crystal & symmetry & system & functional & result \\
\hline
V2Pt3 & Cmcm & - & r2SCAN meta-GGA & mean density of states in a window of roughly ±0.2 eV centred on EF 0.979 states/eV per atom; shear modulus (VRH average) 96.67 GPa; modulus of elasticity (Hill average) 257.5 GPa; VRH Poisson's ratio 0.332; longitudinal wave velocity of the polycrystalline aggregate 4.907 km s⁻¹; shear sound speed (polycrystalline) 2.462 km s⁻¹ \\
EuGe2-type BaSi2 & - & +0.8% uniaxial strain along [11-20] & AM05 & mean density of states in a window of roughly ±0.2 eV centred on EF 0.338 states/eV per atom; ⟨vF⟩ 5.711 10⁵ m/s \\
Ba2AuAg3Ge4 & #115 & at 1.5 GPa & rev-vdW-DF2 & mean density of states in a window of roughly ±0.2 eV centred on EF 0.494 states/eV per atom \\
Cu2GeS3 & #44 & +1.5% biaxial strain in the (001) plane & vdW-DF3-opt1 & mean density of states in a window of roughly ±0.2 eV centred on EF 0.111 states/eV per atom \\